Simulation summary

[GGA-PBE] Bi2TaSbO8 (space group Immm) (remark: doubtful: the cell and its end members may not have kept one structure): enthalpy of mixing ΔH_mix from the Cmmm end members BiSbO4 and BiTaO4 = 17.17 meV/atom